PBE predicts that Co3NiB2 in Fmm2 (+1.5% uniaxial strain along [010], other dimensions held) has a magnetic moment per atom of 0.47 μB per atom.